1. ferroelectric orthorhombic HfO2, vacancy-vacancy pair (V_{O}–V_{O}), charge +1, spin 1/2, on the O site with 3 Hf at a mean 2.10 Å and the O site with 4 Hf at a mean 2.18 Å, about C1 symmetry, nucleus: Hf with 5 O at 2.03 to 2.22 Å, 3.85 Å from the atom with the most spin: HSE06 (remark: hardly checked against measurements for such a metal; the electron may be partly the host's own; the orbital term is left out, and may be large; the isotropic part lacks core polarization) ¹⁷⁷Hf principal hyperfine coupling constant (smallest in magnitude) 19.7 MHz, ¹⁷⁷Hf A-tensor eigenvalue of intermediate magnitude 20.7 MHz, largest-magnitude principal value of the ¹⁷⁷Hf hyperfine tensor 43.5 MHz